Cd4Hg3S6Se in No. 160 was studied in HISS+SOC, where its cell volume per atom equals 26 Å3/atom.

Within PBEsol, CuAg3 in No. 221 is found to have a cell volume per atom of 15 Å3/atom.